formula & case & functional & remark & mean harmonic wavenumber weighted by IR intensity [1/cm] \\
\hline
(101) surface of α-cristobalite SiO2 with 4.9 Q³ silanols/nm² & band of the rock of CH3 bonded to Si (mixed with the bend of OH bonded to Si; the highest in wavenumber of 3 such; 4 modes per cell) at the reacting site after the step O-H* + SiMe3(NMe2) → O-SiMe3* + HNMe2, 1.6 nm² supercell & PBEsol & such values missed their lab check in r2SCAN+rVV10; the product may have lower forms & 849 \\